Q: What does DD-PBE0 give for interstitial H in amorphous In2O3 (in cells of 150 atoms) (remark: a learned potential made the glass; leaves out levels buried in the valence band)?
A: The standard deviation among sites of the filled Kohn-Sham level of hydrogen, charge state -1 is 0.19 eV.

Task: estimate the r2SCAN result for H_i in a-In-W-O (In:W = 14:1) (remark: a learned potential made the glass; probably too shallow; leaves out levels buried in the valence band).
Answer: standard deviation among sites of the filled Kohn-Sham level of hydrogen, charge state -1 0.16 eV